When UZrCo2 [Fm-3m] is calculated with r2SCAN, the net magnetic moment μ is 0.2 μ_B/atom.
When MnCuSb [F-43m] is calculated with r2SCAN, the net magnetic moment μ is 0.0 μ_B/atom.
When the Pr-Pt compound PrPt [Cmcm] is calculated with r2SCAN (remark: 4f moments left out), the net magnetic moment μ is 0.0 μ_B/atom.
When RuAl3Si2 [I4cm] is calculated with r2SCAN, the net magnetic moment μ is 0.0 μ_B/atom.
When the Zr-Pd-Au compound ZrPd2Au [I4/mmm] is calculated with r2SCAN, the net magnetic moment μ is 0.0 μ_B/atom.
We ran r2SCAN on GaHf2N3 (gallium hafnium nitride) [P2_1/m] and found that its net magnetic moment μ is 0.0 μ_B/atom.
When the La-Ni-Zn compound La2Ni2Zn [C2/c] is calculated with r2SCAN, the net magnetic moment μ is 0.0 μ_B/atom.
When B19 VPt [Pmma] is calculated with PBE, the net magnetic moment μ is 0.0 μ_B/atom.
When KNO2 [Imm2] is calculated with r2SCAN+rVV10, the net magnetic moment μ is 0.0 μ_B/atom.
When La3Rh4Ge4 (lanthanum rhodium germanide) [Immm] is calculated with r2SCAN, the net magnetic moment μ is 0.0 μ_B/atom.
When TaNiGe (tantalum nickel germanide) [Pnma] is calculated with r2SCAN, the net magnetic moment μ is 0.0 μ_B/atom.
When NaPaO3 (sodium protactinium oxide) [R-3] is calculated with r2SCAN+rVV10, the net magnetic moment μ is 0.0 μ_B/atom.
When CsZnP (cesium zinc phosphide) [P6_3/mmc] is calculated with r2SCAN+rVV10, the net magnetic moment μ is 0.0 μ_B/atom.
When BGeInO5 [C2/c] is calculated with r2SCAN, the net magnetic moment μ is 0.0 μ_B/atom.
We ran r2SCAN on TmAuO2 (thulium gold oxide) [P6_3/mmc] (remark: 4f moments left out) and found that its net magnetic moment μ is 0.0 μ_B/atom.
We ran r2SCAN on AsNb8Se [P4/nmm] and found that its net magnetic moment μ is 0.0 μ_B/atom.
We ran r2SCAN+rVV10 on BrF2NbO [P2_1] and found that its net magnetic moment μ is 0.0 μ_B/atom.
We ran r2SCAN on Cu4Zn4Sc2S9 (copper zinc scandium sulfide) [P3m1] and found that its net magnetic moment μ is 0.0 μ_B/atom.
When BaIr6B2 [P4/mmm] is calculated with PBE, the net magnetic moment μ is 0.0 μ_B/atom.
When WO3 (tungsten oxide) [P6_3cm] is calculated with r2SCAN+rVV10, the net magnetic moment μ is 0.0 μ_B/atom.
We ran r2SCAN+D4 on GaNbO4 (gallium niobium oxide) [C2/m] and found that its net magnetic moment μ is 0.0 μ_B/atom.
When Zr2BeAs2 (zirconium beryllium arsenide) [P-6m2] is calculated with PBE, the net magnetic moment μ is 0.0 μ_B/atom.
When CsAcBe4N4 (cesium actinium beryllium nitride) [P4/nbm] is calculated with r2SCAN+rVV10, the net magnetic moment μ is 0.0 μ_B/atom.
When KSmMo2O8 (potassium samarium molybdenum oxide) [I-4] is calculated with r2SCAN (remark: 4f moments left out), the net magnetic moment μ is 0.0 μ_B/atom.